Computed values

An N atom (bonded to 2 H and C, and to Al of the surface) of intact adsorbed aniline on bare a-Al₂O₃ (coverage 0.90 per nm²) was studied in r2SCAN on r2SCAN+rVV10 geometries (remark: one small patch, and a learned potential made the glass), where its Bader charge of N (ground state) equals -1.31 e, its Bader charge of N (with the core hole, counting its charge) equals -1.32 e and its adsorbate's gain of Bader electrons with the core hole (which overstates the charge transfer) equals 0.11.
An N atom (bonded to 6 Ti at 2.15 to 2.17 Å; 3.0 Å from the defect's centre; 3.5 Å into the electrode from the electrode's outer plane that the polarization points away from) at O on N's site (3.5 Å into the electrode from the electrode's outer plane that the polarization points towards) in a stack of orthorhombic Hf₀.₅Zr₀.₅O₂ thin film between (111)-oriented TiN electrodes, with 5.6 additional oxygen atoms per square nanometer was studied in DFT (r2SCAN) (remark: one small model of the interface; the oxide has a head-to-head domain wall), where its Bader charge of N (ground state) equals -1.82 e.
An N atom (bonded to 2 C and Si) of intact adsorbed SiH2(NMe2)2 on a-HfO₂ (6.7 OH/nm²) (coverage 0.84 per nm²) was studied in r2SCAN on r2SCAN+rVV10 geometries (remark: one small patch, and a learned potential made the glass), where its Bader charge of N (ground state) equals -1.58 e, its Bader charge of N (with the core hole, counting its charge) equals -1.33 e and its adsorbate's gain of Bader electrons with the core hole (which overstates the charge transfer) equals 0.09.
A surface N atom (bonded to H and Si, and to B of the adsorbate; donating an H bond to N; level with the adsorbate-free surface's top heavy atom) beside the adsorbed product of the step N-BCl2* + N2H4 → N-BCl(NHNH2)* + HCl (earlier: BCl3 binds at N-H and loses Cl as HCl) on β-Si3N4(0001) with 6.0 NH2 and 6.0 NH per nm² (coverage 0.67 per nm²) was studied in r2SCAN on r2SCAN+rVV10 geometries (remark: the product may have lower forms), where its Bader charge of N (ground state) equals -2.00 e and its Bader charge of N (with the core hole, counting its charge) equals -1.58 e.
Within DFT (r2SCAN), the Si_Al–Y_Al complex in wurtzite AlN (P6₃mc, no. 186) (charge -1) is found to have a Bader charge of N (one atom 3.3 Å from the defect's centre) of -2.40 e, a Bader charge of Al (one atom 3.4 Å from the defect's centre) of 2.40 e, a Bader charge of N (one atom 3.4 Å from the defect's centre) of -2.31 e, a Bader charge of Al (mean over 2 atoms 3.5 Å from the defect's centre) of 2.40 e, a Bader charge of N (one atom 3.5 Å from the defect's centre) of -2.31 e and a Bader charge of Al (one atom 4.0 Å from the defect's centre) of 2.39 e.
An N atom (in C6H18N3Zr; bonded to 2 C and Zr; one of 3 alike) of the adsorbed product of the step N-H* + Zr(NMe2)4 → N-Zr(NMe2)3* + HNMe2 on α-cristobalite SiO₂(101) surface with 4.9 NH₂ groups per nm² (coverage 0.61 per nm²) was studied in r2SCAN on r2SCAN+rVV10 geometries (remark: one of several forms of this termination; the surface is metastable, as it has a lower form; the product may have lower forms), where its Bader charge of N (ground state) equals -1.30 e, its Bader charge of N (with the core hole, counting its charge) equals -1.21 e, its adsorbate's gain of Bader electrons with the core hole (which overstates the charge transfer) equals 0.14 and its range of the initial-state N 1s shifts over the like atoms (highest less lowest) equals 0.38 eV.
Within r2SCAN on r2SCAN+rVV10 geometries, an N atom (bonded to 2 H and C, and to Zr of the surface; donating an H bond to O) of intact adsorbed BuNH2 on hydroxyl-covered monoclinic ZrO₂(-111) with a bridging OH density of 4.5 × 10¹⁴ cm⁻² (coverage 0.75 per nm²) (remark: a bond of the surface opens) is found to have a Bader charge of N (ground state) of -1.27 e, a Bader charge of N (with the core hole, counting its charge) of -1.26 e and an adsorbate's gain of Bader electrons with the core hole (which overstates the charge transfer) of 0.19.
Within r2SCAN on r2SCAN+rVV10 geometries, an N atom (in C4H12N2Zr; bonded to 2 C and Zr) of the adsorbed product of the step O-H* + O-Zr(NMe2)3* → (O)2Zr(NMe2)2* + HNMe2 (earlier: Zr(NMe2)4 binds at O-H and loses NMe2 as HNMe2) on a-InGaZnO₄ (6.9 OH/nm²) (coverage 0.86 per nm²) (remark: one small patch, and a learned potential made the glass; the surface is metastable, as it has a lower form; the product may have lower forms) is found to have a Bader charge of N (ground state) of -1.31 e, a Bader charge of N (with the core hole, counting its charge) of -1.21 e and an adsorbate's gain of Bader electrons with the core hole (which overstates the charge transfer) of 0.26.